First-principles data

compound; symmetry; case; method; remark; result
(100) BaCuPdSb2 surface; P4/nmm, #129; 9.3 Å film; r²SCAN+SOC; -; E_surf 0.7 J/m^2
Ga2RuSc4Zn; R-3m, #166; -; GGA-PBEsol; without LO-TO splitting; highest phonon wavenumber at q = 0 (without LO–TO splitting) 264 cm^-1
1T-tantalum disulfide; -; sheet, 5 layers; r²SCAN+D3(BJ); -; "nearest-neighbor distance averaged over all atoms 2.465 Å; vertical distance between the top and bottom atoms 26.75 Å; average layer spacing d_avg 5.929 Å"
(100) Ag4Pd5 surface; I4/mmm, #139; 16.8 Å film; HSEsol; doubtful: it includes the strain energy of another functional's geometry; E_surf 1.6 J/m^2
(0001) Br6Na3Sc surface; P-31c, #163; 19.4 Å film; HSE12; -; E_vac − E_VBM 8.6 eV
Mo3IrPt2; P2/m; (100) surface, 4.9 Å film; GGA-PBEsol; -; computed band gap Eg 0.0 eV
Pd2Pu; Fd-3m, #227; -; r²SCAN; -; computed band gap Eg 0.0 eV
Ag2GaInS6Zn2; P1, #1; -; GGA-PBEsol; doubtful: it relaxed to a cell whose proportions differ from the given one's by over 8%; enthalpy of formation -0.6 eV/atom